First-principles data

Compound & Space group & Case & Theory & Remark & Result \\
\hline
diamond-cubic Ge & Fd-3m & Ni on Ge's site & r²SCAN with HSE06 band edges & an unsure finite-size correction; this method missed its lab check on levels & ZPL of the conduction-band-to-defect transition (initial charge state 0) 0.48 eV \\
zinc-blende indium phosphide & - & Sb$_{In}$ & DD-RSH-CAM & - & ZPL position for hole capture by a center of charge +1 0.92 eV; Franck–Condon shift for hole capture at charge +1 0.31 eV; mean phonon energy of the q → q + 1 hole-capture transition with q = +1 32 meV; HR factor S, lower limit (h⁺ capture, charge state +1) 9.6; classical activation energy for non-radiative capture of a hole by the defect with charge +1 0.31 eV; peak photon energy emitted if hole capture by the +1 charge state is radiative 0.61 eV \\
alpha-Al2O3 & R-3c & interstitial Ag & DD-RSH-CAM & a lower state may be missing; the guest may have taken a host atom's site; the carriers may be the host's own; this method missed its lab check on levels & ZPL of the conduction-band-to-defect transition (initial charge state +2) 6.42 eV; d$_{FC}$ (electron capture, initial charge state +2) 1.60 eV; average vibrational quantum for electron capture by a centre of charge +2 80 meV; lower limit of the Huang-Rhys parameter for electron capture at q = +2 20.0; classical barrier height E$_b$ for radiationless electron capture at defect charge +2 3.61 eV; peak photon energy emitted if electron capture by the +2 charge state is radiative 4.82 eV \\
4H-silicon carbide & - & Ca$_{Si}$, site 2a, first coordination shell 4 × C, average site–C distance 1.88 Å & hybrid DFT (HSE06) & - & ZPL of the conduction-band-to-defect transition (initial charge state -1) 1.58 eV; d$_{FC}$ (electron capture, initial charge state -1) 0.46 eV; average vibrational quantum for electron capture by a centre of charge -1 79 meV; lower limit of the Huang-Rhys parameter for electron capture at q = -1 5.8; classical barrier height E$_b$ for radiationless electron capture at defect charge -1 0.68 eV; peak photon energy emitted if electron capture by the -1 charge state is radiative 1.12 eV \\
wurtzite gallium nitride & - & Sr$_{Ga}$ & DD-RSH-CAM & this method missed its lab check on levels & ZPL of the conduction-band-to-defect transition (initial charge state 0) 2.49 eV; d$_{FC}$ (electron capture, initial charge state 0) 0.70 eV; average vibrational quantum for electron capture by a centre of charge 0 53 meV; lower limit of the Huang-Rhys parameter for electron capture at q = 0 13.2; classical barrier height E$_b$ for radiationless electron capture at defect charge 0 1.14 eV; peak photon energy emitted if electron capture by the 0 charge state is radiative 1.79 eV \\
cubic SrTiO3 & Pm-3m & Ru on Sr's site & DD-RSH-CAM & - & ZPL position for hole capture by a center of charge +1 2.19 eV; Franck–Condon shift for hole capture at charge +1 0.99 eV; mean phonon energy of the q → q + 1 hole-capture transition with q = +1 67 meV; HR factor S, lower limit (h⁺ capture, charge state +1) 14.9; classical activation energy for non-radiative capture of a hole by the defect with charge +1 0.36 eV; peak photon energy emitted if hole capture by the +1 charge state is radiative 1.19 eV \\
β-Ga2O3 & C2/m & K on Ga's site, on the 4i site with 6 O neighbours at a mean 2.00 Å & hybrid DFT (HSE06) & a lower state may be missing & ZPL of the conduction-band-to-defect transition (initial charge state -1) 2.61 eV; d$_{FC}$ (electron capture, initial charge state -1) 1.23 eV; average vibrational quantum for electron capture by a centre of charge -1 56 meV; lower limit of the Huang-Rhys parameter for electron capture at q = -1 21.9; classical barrier height E$_b$ for radiationless electron capture at defect charge -1 0.39 eV; peak photon energy emitted if electron capture by the -1 charge state is radiative 1.38 eV \\
monoclinic ZrO2 & P21/c & interstitial Ta & hybrid DFT (HSE06) & a lower state may be missing; an unsure finite-size correction; this method missed its lab check on levels & ZPL of the conduction-band-to-defect transition (initial charge state +5) 2.92 eV; d$_{FC}$ (electron capture, initial charge state +5) 0.99 eV; average vibrational quantum for electron capture by a centre of charge +5 73 meV; lower limit of the Huang-Rhys parameter for electron capture at q = +5 13.6; classical barrier height E$_b$ for radiationless electron capture at defect charge +5 0.94 eV; peak photon energy emitted if electron capture by the +5 charge state is radiative 1.93 eV \\
indium gallium zinc oxide & No. 160 & Ag$_{Ga}$ & hybrid DFT (HSE06) & - & ZPL position for hole capture by a center of charge -1 1.74 eV; Franck–Condon shift for hole capture at charge -1 0.86 eV; mean phonon energy of the q → q + 1 hole-capture transition with q = -1 62 meV; HR factor S, lower limit (h⁺ capture, charge state -1) 13.9; classical activation energy for non-radiative capture of a hole by the defect with charge -1 0.22 eV; peak photon energy emitted if hole capture by the -1 charge state is radiative 0.88 eV \\
zinc-blende BP & F-43m & interstitial Mo & r²SCAN with HSE06 band edges & a lower state may be missing & ZPL of the conduction-band-to-defect transition (initial charge state +1) 1.20 eV; d$_{FC}$ (electron capture, initial charge state +1) 0.19 eV; average vibrational quantum for electron capture by a centre of charge +1 48 meV; lower limit of the Huang-Rhys parameter for electron capture at q = +1 4.0; classical barrier height E$_b$ for radiationless electron capture at defect charge +1 1.35 eV; emission FWHM at 300 K for electron capture in charge state +1 0.26 eV \\
h-boron nitride & - & C$_{N}$ & DD-RSH-CAM & this method missed its lab check on levels & ZPL of the conduction-band-to-defect transition (initial charge state 0) 3.49 eV; d$_{FC}$ (electron capture, initial charge state 0) 0.47 eV; average vibrational quantum for electron capture by a centre of charge 0 164 meV; lower limit of the Huang-Rhys parameter for electron capture at q = 0 2.9; classical barrier height E$_b$ for radiationless electron capture at defect charge 0 4.81 eV; peak photon energy emitted if electron capture by the 0 charge state is radiative 3.01 eV \\
greenockite (cadmium sulfide) & - & W$_{Cd}$ & DD-RSH-CAM & - & ZPL position for hole capture by a center of charge +1 2.06 eV; Franck–Condon shift for hole capture at charge +1 0.55 eV; mean phonon energy of the q → q + 1 hole-capture transition with q = +1 36 meV; HR factor S, lower limit (h⁺ capture, charge state +1) 15.1; classical activation energy for non-radiative capture of a hole by the defect with charge +1 1.05 eV; peak photon energy emitted if hole capture by the +1 charge state is radiative 1.51 eV \\
α-quartz silica & No. 154 & N$_{i}$ & DD-RSH-CAM & a lower state may be missing; this method missed its lab check on levels & ZPL of the conduction-band-to-defect transition (initial charge state +1) 6.78 eV; d$_{FC}$ (electron capture, initial charge state +1) 1.88 eV; average vibrational quantum for electron capture by a centre of charge +1 153 meV; lower limit of the Huang-Rhys parameter for electron capture at q = +1 12.3; classical barrier height E$_b$ for radiationless electron capture at defect charge +1 3.20 eV; peak photon energy emitted if electron capture by the +1 charge state is radiative 4.90 eV \\
HfSiO4 & I41/amd & La on Hf's site & DD-RSH-CAM & may be too shallow; a charge may not be stable; this method missed its lab check on levels & ZPL of the conduction-band-to-defect transition (initial charge state 0) 7.46 eV; d$_{FC}$ (electron capture, initial charge state 0) 1.41 eV; average vibrational quantum for electron capture by a centre of charge 0 83 meV; lower limit of the Huang-Rhys parameter for electron capture at q = 0 16.9; classical barrier height E$_b$ for radiationless electron capture at defect charge 0 6.47 eV; peak photon energy emitted if electron capture by the 0 charge state is radiative 6.04 eV \\
tetragonal BaTiO3 & P4mm & interstitial As & r²SCAN with HSE06 band edges & the perfect host is probably unstable at 0 K; a lower state may be missing; a charge may not be stable & ZPL of the conduction-band-to-defect transition (initial charge state +4) 1.99 eV; d$_{FC}$ (electron capture, initial charge state +4) 1.17 eV; average vibrational quantum for electron capture by a centre of charge +4 68 meV; lower limit of the Huang-Rhys parameter for electron capture at q = +4 17.3; classical barrier height E$_b$ for radiationless electron capture at defect charge +4 0.14 eV; emission FWHM at 300 K for electron capture in charge state +4 0.71 eV \\
α-Si3N4 & P31c & interstitial Pt & DD-RSH-CAM & a lower state may be missing; this method missed its lab check on levels & ZPL of the conduction-band-to-defect transition (initial charge state +1) 4.32 eV; d$_{FC}$ (electron capture, initial charge state +1) 1.02 eV; average vibrational quantum for electron capture by a centre of charge +1 70 meV; classical barrier height E$_b$ for radiationless electron capture at defect charge +1 2.65 eV; peak photon energy emitted if electron capture by the +1 charge state is radiative 3.30 eV; emission FWHM at 300 K for electron capture in charge state +1 0.67 eV \\